DFT results

Task: estimate the r²SCAN result for Mg2Ag7Sn2Bi (Cmmm).
Answer: unscreened free-electron (Drude) plasma energy 5.71 eV, minimum unscreened ħω_p over polarizations 4.69 eV, lowest plasmon excitation energy 10.32 eV, −ε_1/ε_2 at 633 nm 0.66, percentage of solar radiation absorbed by an opaque slab 29 % and luminous transmittance of a 10 nm thick film 25 %

Q: What does r²SCAN give for Ti5As2S (Pbam)?
A: The unscreened free-electron (Drude) plasma energy is 2.42 eV, the minimum unscreened ħω_p over polarizations is 2.22 eV, the lowest plasmon excitation energy is 20.14 eV, the −ε_1/ε_2 at 633 nm is 0.02, the percentage of solar radiation absorbed by an opaque slab is 42 % and the luminous transmittance of a 10 nm thick film is 22 %.